H interstitial near the amorphous HfO₂/monolayer WS₂ interface, 0.4 Å into monolayer WS₂ from interface 1, bonded to 1 O in charge state +1 and to 1 Hf in charge state -1 by HISS (remark: one site in one model; a metastable level in HSE06; its depth differs with its charge; the same calculation in HSE06 missed its lab check) -> ε(0/-1) − E_VBM (monolayer WS₂) 0.62 eV